Task: estimate the ωB97M-V/SMD//B3LYP-D4 with no outer waters result for the aqueous [AgCl2]⁻ ion (singlet state, linear geometry).
Answer: HOMO energy -9.376 eV, LUMO energy (may be a diffuse state) 0.691 eV, continuum solvation energy -198.8 kJ/mol and dipole moment (about the center of mass) 0.00 D

Q: What does ωB97M-V/SMD//B3LYP-D4 with no outer waters give for the aqueous [AgI3]²⁻ ion (trigonal planar, singlet)?
A: The HOMO energy is -7.831 eV, the LUMO energy (may be a diffuse state) is 0.737 eV, the continuum solvation energy is -634.8 kJ/mol and the dipole moment (about the center of mass) is 0.04 D.